DFT results

Formula	Case	Functional	Remark	Valence band offset relative to the wurtzite phase (anion-aligned) [eV]	Conduction-band offset relative to the wurtzite phase, aligned at the anions [eV]
halite-type Al0.83Sc0.17N with lutetium replacing 12.5% of the host cations	zero pressure, one Al34Sc8Lu6N48 SQS	HSE06 on r²SCAN+rVV10 geometries	not checked against measurements	1.32	-0.98
sphalerite-type Zn0.67Mg0.33O with Sr occupying 8.33% of the cation sublattice	zero pressure, one Zn28Mg16Sr4O48 SQS	HSE06 on r²SCAN+rVV10 geometries	not checked against measurements	0.00	-0.08
halite-type AlN with erbium replacing 16.7% of the host cations	zero pressure, one Al40Er8N48 SQS	HSE06 on r²SCAN+rVV10 geometries	not checked against measurements; 4f levels left out	1.07	-0.42
ZB Al0.75Sc0.25N:Zn (Zn on 18.8% of cation sites, compensating V_N on 6.25% of N sites)	zero pressure, one Al27Sc12Zn9N45 SQS	HSE06 on r²SCAN+rVV10 geometries	not checked against measurements	0.01	-0.39
sphalerite-type Al0.83Sc0.17N with Y occupying 8.33% of the cation sublattice	zero pressure, one Al36Sc8Y4N48 SQS	HSE06 on r²SCAN+rVV10 geometries	not checked against measurements	-0.05	-0.69
Gd-substituted GaN in the layered hexagonal phase, kept flat, with Gd at 4.17% cation-site occupancy	zero pressure, one Ga46Gd2N48 SQS	HSE06 on r²SCAN+rVV10 geometries	not checked against measurements; 4f levels left out	0.58	-0.05
halite-type Al0.67Sc0.33N with gadolinium replacing 8.33% of the host cations	zero pressure, one Al28Sc16Gd4N48 SQS	HSE06 on r²SCAN+rVV10 geometries	not checked against measurements; 4f levels left out	1.02	-1.19
rock salt Al0.75Sc0.25N with Ga on 25% of the cation sites	stress-free, one quasi-random Al24Sc12Ga12N48 cell	HSE06 on r²SCAN+rVV10 geometries	not checked against measurements	0.85	-0.51
zinc blende AlN with Ca on 25% of the cation sites and Ti on 25% of the cation sites	stress-free, one quasi-random Al24Ca12Ti12N48 cell	HSE06 on r²SCAN+rVV10 geometries	not checked against measurements	0.22	-0.37
Ca+Ta co-substituted AlN in the zinc blende structure (cation site fractions: Ca 8.33%, Ta 4.17%)	zero pressure, one Al42Ca4Ta2N48 SQS	HSE06 on r²SCAN+rVV10 geometries	not checked against measurements	0.45	-0.67
nonpolar layered hexagonal Al0.75Sc0.25N in which the layers are held flat, magnesium substitutes for 12.5% of the cations and 4.17% of the nitrogen sites are left empty to compensate	zero pressure, one Al30Sc12Mg6N46 SQS	HSE06 on r²SCAN+rVV10 geometries	not checked against measurements	0.93	0.09
Mg/Ta co-doped rocksalt GaN with 33.3% Mg and 16.7% Ta on the cation sites	zero pressure, one Ga24Mg16Ta8N48 SQS	HSE06 on r²SCAN+rVV10 geometries	not checked against measurements	-0.43	-0.53
halite-type AlN with yttrium replacing 16.7% of the host cations	zero pressure, one Al40Y8N48 SQS	HSE06 on r²SCAN+rVV10 geometries	not checked against measurements	0.94	-0.42
sphalerite-type GaN with Sb occupying 8.33% of the cation sublattice	zero pressure, one Ga44Sb4N48 SQS	HSE06 on r²SCAN+rVV10 geometries	not checked against measurements	0.51	-0.10
Y-substituted Ga0.75Sc0.25N in the layered hexagonal phase, kept flat, with Y at 12.5% cation-site occupancy	zero pressure, one Ga30Sc12Y6N48 SQS	HSE06 on r²SCAN+rVV10 geometries	not checked against measurements	0.80	-0.08
rock salt AlN with Zn on 33.3% of the cation sites and Ta on 16.7% of the cation sites	stress-free, one quasi-random Al24Zn16Ta8N48 cell	HSE06 on r²SCAN+rVV10 geometries	not checked against measurements	-0.36	-0.56
zinc blende AlN with Mg on 16.7% of the cation sites and Si on 16.7% of the cation sites	stress-free, one quasi-random Al32Mg8Si8N48 cell	HSE06 on r²SCAN+rVV10 geometries	not checked against measurements	-0.39	-0.83
Mg+Si co-substituted AlN in the zinc blende structure (cation site fractions: Mg 12.5%, Si 12.5%)	zero pressure, one Al36Mg6Si6N48 SQS	HSE06 on r²SCAN+rVV10 geometries	not checked against measurements	-0.21	-0.91
rock salt Al0.75Sc0.25N with Ga on 8.33% of the cation sites	stress-free, one quasi-random Al32Sc12Ga4N48 cell	HSE06 on r²SCAN+rVV10 geometries	not checked against measurements	1.02	-0.72
Lu-substituted AlN in the layered hexagonal phase, kept flat, with Lu at 33.3% cation-site occupancy	zero pressure, one Al32Lu16N48 SQS	HSE06 on r²SCAN+rVV10 geometries	not checked against measurements	1.27	-0.33
Zn+Nb co-substituted GaN in the zinc blende structure (cation site fractions: Zn 33.3%, Nb 16.7%)	zero pressure, one Ga24Zn16Nb8N48 SQS	HSE06 on r²SCAN+rVV10 geometries	not checked against measurements	-0.21	-0.50
layered hexagonal (held flat) Al0.83Sc0.17N with In on 4.17% of the cation sites	stress-free, one quasi-random Al38Sc8In2N48 cell	HSE06 on r²SCAN+rVV10 geometries	not checked against measurements	1.25	-0.11
vacancy-compensated Hf-doped GaN in the layered hexagonal phase, kept flat, with 18.8% Hf and 6.25% vacancies per cation site	zero pressure, one Ga36Hf9N48 SQS	HSE06 on r²SCAN+rVV10 geometries	not checked against measurements	-0.59	-0.05
Ca/Hf co-substituted AlN in the layered hexagonal phase, kept flat, with cation-site fractions of 4.17% and 4.17%, respectively	zero pressure, one Al44Ca2Hf2N48 SQS	HSE06 on r²SCAN+rVV10 geometries	not checked against measurements	0.82	0.04
zinc-blende AlN co-doped with 8.33% Ca on the cation sublattice and 8.33% O on the anion sublattice	zero pressure, one Al44Ca4N44O4 SQS	HSE06 on r²SCAN+rVV10 geometries	not checked against measurements	-0.14	-0.74
Zn/Nb co-substituted GaN in the layered hexagonal phase, kept flat, with cation-site fractions of 4.17% and 2.08%, respectively	zero pressure, one Ga45Zn2NbN48 SQS	HSE06 on r²SCAN+rVV10 geometries	not checked against measurements	0.36	-0.01
sphalerite-type AlN with Lu occupying 8.33% of the cation sublattice	zero pressure, one Al44Lu4N48 SQS	HSE06 on r²SCAN+rVV10 geometries	not checked against measurements	-0.13	-0.98
Sc:AlN (layered hexagonal, held planar, 50 cat.% Sc, full dopant columns along [0001])	fully relaxed Al24Sc24N48 supercell	HSE06 on r²SCAN+rVV10 geometries	not checked against measurements	1.18	-0.54
rock salt Al0.67Sc0.33N with compensating vacancies on 4.17% of the cation sites and compensating vacancies on 4.17% of the N sites	zero pressure, one Al30Sc16N46 SQS	HSE06 on r²SCAN+rVV10 geometries	not checked against measurements	0.34	0.07
rock salt Ga0.75Sc0.25N with In on 12.5% of the cation sites	stress-free, one quasi-random Ga30Sc12In6N48 cell	HSE06 on r²SCAN+rVV10 geometries	not checked against measurements	0.54	-0.16